formula; space group; system; method; result
α-Pt2Si; -; -; GGA-PBE; lowest q = 0 optical phonon frequency ν_opt (minus sign if imaginary) 128.4 1/cm
trigonal In2GaP3; P3m1; -; RPBE; lowest q = 0 optical phonon frequency ν_opt (minus sign if imaginary) 50.86 1/cm
2H-Au; -; (11-20)-plane biaxial strain: +1.6%, cell clamped out of plane; PBE+D3; lowest q = 0 optical phonon frequency ν_opt (minus sign if imaginary) 21.60 1/cm
trigonal MgCd2ZnS4; P3m1; under biaxial strain of +1% in the (0001) plane; GGA-PBEsol; "lowest q = 0 optical phonon frequency ν_opt (minus sign if imaginary) 34.60 1/cm; ε∞ (isotropic average) 5.601; direction-averaged n(0) 2.367"